DFT results

When Zr<sub>4</sub>HgN<sub>3</sub> in P6<sub>3</sub>/mmc, no. 194 (nonmagnetic calculation) is calculated with r2SCAN meta-GGA, the theoretical band gap is 0.00 eV.